Calculated properties

compound & system & functional & remark & log10 of the equilibrium fractional coverage by the intact molecule at 250 °C, ignoring reactions \\
\hline
SiO2 (amorphous, Si-CH3 surface density 4.1/nm²) & (cyclopentadienyl)tris(dimethylamido)hafnium adsorbed, supercell area 1.45 nm², p_gas = 10 Pa & transition-state theory on rev-vdW-DF2//r2SCAN+rVV10 & not checked against measurements; one patch of a glass that a learned potential made; the slab may have a lower form & -8.9 \\